Simulation summary

r2SCAN meta-GGA gives the (010) surface of ZrMoN2 [Pnma] (4.5 Å film) an average nearest-neighbor distance ⟨d_NN⟩ of 2.032 Å, a film thickness (nucleus to nucleus) of 3.031 Å and a shortest interatomic distance of 1.986 Å. r2SCAN meta-GGA gives the (001) surface of LaRuSn [C2/m] (5.0 Å film) an average nearest-neighbor distance ⟨d_NN⟩ of 2.466 Å, a film thickness (nucleus to nucleus) of 3.023 Å and a shortest interatomic distance of 2.338 Å. DFT (PBEsol) gives the (010) surface plane of RbSnCl₃ [Amm2, No. 38] (15.2 Å thick layer) an average nearest-neighbor distance ⟨d_NN⟩ of 2.754 Å, a film thickness (nucleus to nucleus) of 13.64 Å and a shortest interatomic distance of 2.521 Å. r2SCAN meta-GGA gives the (110) surface of NaCdAs [F-43m] (9.2 Å film) an average nearest-neighbor distance ⟨d_NN⟩ of 2.761 Å, a film thickness (nucleus to nucleus) of 7.727 Å and a shortest interatomic distance of 2.679 Å. r2SCAN meta-GGA predicts that the (001) surface plane of TiAl₈ [I4/mmm, No. 139] (5.8 Å thick layer) has an average nearest-neighbor distance ⟨d_NN⟩ of 2.782 Å, a film thickness (nucleus to nucleus) of 3.971 Å and a shortest interatomic distance of 2.733 Å. r2SCAN meta-GGA gives the (110) surface of MgPt4Pd4 [I4/mmm] (11.8 Å film) an average nearest-neighbor distance ⟨d_NN⟩ of 2.734 Å, a film thickness (nucleus to nucleus) of 9.947 Å and a shortest interatomic distance of 2.717 Å. DFT (PBEsol) predicts that the (010) surface plane of Au₃Ag₂CuIn₂ [Cm, No. 8] (4.5 Å thick layer) has an average nearest-neighbor distance ⟨d_NN⟩ of 2.671 Å, a film thickness (nucleus to nucleus) of 3.726 Å and a shortest interatomic distance of 2.348 Å. r2SCAN meta-GGA gives the (110) surface plane of Fe₂Ge [I4/mmm, No. 139] (10.8 Å thick layer) an average nearest-neighbor distance ⟨d_NN⟩ of 2.491 Å, a film thickness (nucleus to nucleus) of 9.255 Å and a shortest interatomic distance of 2.446 Å. DFT (PBEsol) predicts that the (001) surface plane of NbRh [P2/m, No. 10] (18.0 Å thick layer) has an average nearest-neighbor distance ⟨d_NN⟩ of 2.689 Å, a film thickness (nucleus to nucleus) of 15.66 Å and a shortest interatomic distance of 2.632 Å. r2SCAN meta-GGA gives the (010) surface plane of RhCoCuAl₃ [Amm2, No. 38] (6.2 Å thick layer) an average nearest-neighbor distance ⟨d_NN⟩ of 2.464 Å, a film thickness (nucleus to nucleus) of 4.613 Å and a shortest interatomic distance of 2.390 Å. DFT (PBEsol) predicts that a thin (110)-oriented layer of Ir₄Co₅ (~11 Å thick ({100} of the parent cubic lattice), outermost Co replaced by Ru) has an average nearest-neighbor distance ⟨d_NN⟩ of 2.531 Å, a height difference Δz between the highest and lowest atoms of 9.240 Å and a nearest-neighbor distance between a substituted site and the rest of the film of 2.548 Å. r2SCAN meta-GGA predicts that the (110) surface plane of Cu₈Al [I4/mmm, No. 139] (10.8 Å thick layer) has an average nearest-neighbor distance ⟨d_NN⟩ of 2.507 Å, a film thickness (nucleus to nucleus) of 8.909 Å and a shortest interatomic distance of 2.487 Å. r2SCAN meta-GGA predicts that the (010) surface of Ba3In2Bi4 [C2/m] (4.9 Å film) has an average nearest-neighbor distance ⟨d_NN⟩ of 3.149 Å, a film thickness (nucleus to nucleus) of 3.084 Å and a shortest interatomic distance of 2.986 Å. r2SCAN meta-GGA gives the (010) surface plane of Ti₅Ge [Cmmm, No. 65] (19.1 Å thick layer) an average nearest-neighbor distance ⟨d_NN⟩ of 2.753 Å, a film thickness (nucleus to nucleus) of 16.93 Å and a shortest interatomic distance of 2.753 Å. DFT (PBEsol) predicts that the (112̄0) surface plane of SrIrCoO₆ [P312, No. 149] (5.1 Å thick layer) has an average nearest-neighbor distance ⟨d_NN⟩ of 1.877 Å, a film thickness (nucleus to nucleus) of 6.663 Å and a shortest interatomic distance of 1.715 Å. r2SCAN meta-GGA predicts that the (010) surface plane of Pt₅NiGe₃ [Amm2, No. 38] (11.5 Å thick layer) has an average nearest-neighbor distance ⟨d_NN⟩ of 2.440 Å, a film thickness (nucleus to nucleus) of 9.651 Å and a shortest interatomic distance of 2.335 Å.